According to r2SCAN+rVV10 with HSE06 band edges, the antimony vacancy (V_Sb) in SrMg₂Sb₂ in P3̄m1, #164 (growth conditions giving the lowest defect formation energy) (remark: further charges may be stable) has a formation energy with Fermi level in mid gap of 1.60 eV.